DFT results

| Formula | System | Theory | Net magnetic moment [μB per atom] |
|---|---|---|---|
| CoBr2 | ultrathin sheet | WC | 0.98 |